Calculated properties

We ran r2SCAN on orthorhombic W5Ti7 (Cmmm) (+1.5% biaxial strain in the (001) plane) and found that its N(E) within ~0.4 eV of EF is 1.337 states/eV per atom, its E_strain is 4.842 meV atom⁻¹ and its average in-plane normal stress (+ tensile, − compressive) is 3.342 GPa. We ran HSE06+D3(BJ) on Hf3TiSe5Te3 (P3m1) and found that its N(E) within ~0.4 eV of EF is 0.178 states/eV per atom.